| crystal | symmetry | case | functional | HSE06 diffusion barrier for interstitial lithium along the most favourable path [eV] |
|---|---|---|---|---|
| rhombohedral CaNa3O7Y3 | R3 | ion: Li, by: interstitial, directions: 1 | HSE06 (on a learned potential's structures, which DFT didn't relax again where its forces were small, with any size correction from that potential's own relaxations, and in HSE06's lattice) | 0.85 |